Ba5CaSr3Mg3 (Cmm2); PET-MAD-S 1.6 (machine-learned potential); formation energy -0.01 eV per atom
CaRbCsBrI3 (Imm2); GGA-PBEsol; formation energy -1.82 eV per atom
Ni3V2O8 (nickel vanadium oxide) (P-1); AM05 (remark: doubtful: it includes the strain energy of another functional's geometry); formation energy -1.47 eV per atom
ZrMo5Ge2 (P-4m2); HSE06 hybrid DFT; formation energy -0.22 eV per atom
Mg3Cd3S5Te (P3m1); SevenNet-0 (machine-learned potential); formation energy -0.97 eV per atom
Sn4Te4SeS (P2/m); rVV10; formation energy -0.27 eV per atom
Ti2Mo intermetallic (P4/mmm); MACE-MPA-0 (machine-learned potential); formation energy -0.04 eV per atom
Ni4Co4AsP3 (I4mm); GGA-PBEsol; formation energy -0.53 eV per atom
Sc4MgZn3Sn4 intermetallic (Imm2); HSE06 hybrid DFT; formation energy -0.46 eV per atom
SnMnCu2SSe3 (Cm); DFT-LDA (remark: doubtful: it includes the strain energy of another functional's geometry); formation energy -0.23 eV per atom
antiperovskite AlLa3N (Pm-3m); vdW-DF-cx; formation energy -0.89 eV per atom
Be4SeS3 (I4mm); rVV10; formation energy -0.90 eV per atom
K3Ag3Bi2 intermetallic (R-3m); DFT-LDA; formation energy -0.26 eV per atom
Mg3Zn3HfO8 (magnesium zinc hafnium oxide) (C2/m); SOGGA (remark: doubtful: it includes the strain energy of another functional's geometry); formation energy -2.25 eV per atom
MnFe2Co3 (P4/mmm); r2SCAN+rVV10; formation energy -0.25 eV per atom
Co4La2B2SiGe (Amm2); GGA-PBEsol; formation energy -0.56 eV per atom
Sc2Zn4AlGa3 intermetallic (C222); r2SCAN+SOC; formation energy -0.33 eV per atom
KScHf2O6 (potassium scandium hafnium oxide) (Imm2); revTPSS (remark: doubtful: it includes the strain energy of another functional's geometry); formation energy -3.19 eV per atom
Mg4HfSnO8 (F-43m); GGA-PBEsol; formation energy -2.67 eV per atom
cubic NbBaO3; HSE06 hybrid DFT; formation energy -2.90 eV per atom
GaIn4P4Sb (Imm2); HSE06 hybrid DFT; formation energy -0.29 eV per atom
OsCuAl intermetallic (P4/nmm); HSE06 hybrid DFT; formation energy -0.24 eV per atom
Pb6Se3TeS2 (C2/m); GGA-PBEsol; formation energy -0.50 eV per atom
Al3AsSb2 (P-4m2); PET-OMAD-S (machine-learned potential); formation energy -0.20 eV per atom
La2Ni2GeP (P-6m2); LAK; formation energy -0.94 eV per atom
Ga3Al2Bi3Sb2 (gallium aluminum bismuth antimonide) (C2); PET-OMat-S (machine-learned potential); formation energy -0.01 eV per atom
YGaSe2 (yttrium gallium selenide) (R-3m); WC; formation energy -1.35 eV per atom
CaPtMnSi2 (calcium platinum manganese silicide) (I-4m2); r2SCAN+rVV10; formation energy -0.79 eV per atom
Mo3TaS4Se4 (P3m1); HSE06+D3(BJ); formation energy -0.92 eV per atom
BaMg2AgAl intermetallic (I4mm); vdW-DF (remark: doubtful: it relaxed to a cell whose proportions differ from the given one's by over 8%); formation energy -0.29 eV per atom
W3Mo3SnGe (tungsten molybdenum tin germanide) (R3); LDA+SOC (remark: doubtful: it includes the strain energy of another functional's geometry); formation energy 0.09 eV per atom
Al2Pt2RuCoTi2 (C222); GGA-PBEsol; formation energy -0.84 eV per atom